compound & method & energy relative to the starting structure [eV] \\
\hline
Si host + 2 C + 1 F (config. 683583) & PBEsol & -1.62 \\